Calculated properties

LaY2O4 [Cmcm, No. 63] | DFT (r2SCAN) | largest O–ligand distance in the first coordination shell 2.577 Å
Ni5CuSb2 [R-3m, No. 166] | SOGGA (remark: doubtful: it includes the strain energy of another functional's geometry) | formation energy -0.18 eV atom⁻¹
Mg2C3 [Pnnm] | PBEsol+D3 | calculated minimum vertical band gap 2.512 eV
Ca8Te3SeCl8 [C2/m] | DFT (r2SCAN) | hole conductivity effective mass (directional harmonic mean) 0.750 mₑ
C4H6N2O4 [P-1, No. 2], under 1 GPa | HSE06+D3 | calculated band gap 4.72 eV
TiMoNi2Al4 [Pmm2, No. 25] | DFT (r2SCAN) | N(E) within ~0.2 eV of E_F 0.594 states/eV per atom
Cu3GaTe4 [I-42m, No. 121], in the Ag3GaTe4 lattice | DFT (r2SCAN) | K_0 23 GPa
Zr2NbVO8F2 [Cm, No. 8] | AM05 | calculated band gap 3.04 eV